First-principles data

When SrAlSiH in P3m1 is calculated with phonons at Γ and the response to a field (r2SCAN), the static permittivity, as AMSET was given it is 17.3 and the polar phonon's effective energy is 38 meV.

When vacancy-ordered double perovskite rubidium hexabromoplatinate(IV) is calculated with r2SCAN+rVV10, the hole mass in the heaviest direction is 1.44 mₑ, the holes' distance to the next band at their edge is 0.00 eV, the electrons' least distance to the next band, among the states near their edge is 1.08 eV, the holes' least distance to the next band, among the states near their edge is 0.00 eV, the greatest mass of either carrier in any direction is 1.44 mₑ and the greater of the two carriers' density-of-states masses is 5.67 mₑ.

When NaSbP2Se6 in P21 is calculated with r2SCAN, the electronic permittivity is 6.93, the lowest optical vibration at Γ is 26 cm⁻¹ and the highest vibration at Γ, with the longitudinal shift is 526 cm⁻¹.

We ran an independent-particle absorption spectrum (r2SCAN, shifted to HSE06's gap) on Ba2(O2)F2 in C2/m and found that its photon energy at which absorption reaches 1 per μm is 5.52 eV, its electronic permittivity by independent particles is 2.77, its Abbe number is 57.3, its spread of the onset of absorption between polarisations is 0.18 eV and its computed height of the onset of absorption above the band gap is 1.04 eV.

When AgKO in No. 139 is calculated with an optimally tuned hybrid (PBE-based, with a spin-orbit correction), the computed excess of the least direct gap over the band gap, by the optimally tuned hybrid is 0.00 eV.

When NbSCl2 in No. 5 is calculated with r2SCAN, static, by perturbation theory, the powder-averaged static d is 19.76 pm/V and the largest static d for like polarisations is 47.88 pm/V.

We ran r2SCAN+D4, averaged at 300 K on HgICl in Pmmn and found that its mean hole mass is 1.27 mₑ.

When OsLaGe3 in No. 107 is calculated with r2SCAN, the phonon-limited resistivity at 300 K is 33 μΩ cm.

We ran HSE06+D3 on Pb5Sr3TeBr14 in No. 44 and found that its computed least direct gap is 2.90 eV and its density is 6.17 g/cm³.

We ran HSE06 on LiAcTi2O6 in Pmm2 and found that its computed least direct gap is 3.80 eV.

When PbSb2S4 in No. 166 is calculated with r2SCAN, the static dielectric constant is 265.

When ZnBe2 in No. 227 is calculated with r2SCAN, the formation energy is 0.0 eV per atom.

When WO2F in No. 123 (no spin) is calculated with r2SCAN+rVV10, the formation energy is -2.3 eV per atom.

We ran r2SCAN+rVV10 on ReWTe2 in No. 6 and found that its spin polarisation of the current, negative for the minority spin is 0.0 %, its root-mean-square Fermi velocity is 4.06 10⁵ m/s, its lowest plasma frequency of any direction is 0.16 eV, its resistivity times mean free path is 71.5 10⁻¹⁶ Ω m², its resistivity times mean free path, along the best axis is 24.3 10⁻¹⁶ Ω m² and its highest plasma frequency is 2.99 eV.

When BaSr3Cu8O16 in P-4 is calculated with r2SCAN, the magnetic moment is 0.0 μB per atom.

We ran anisotropic Eliashberg theory in PBEsol on KNa in P63/mmc and found that its superconducting temperature by anisotropic Eliashberg theory is 0.0 K.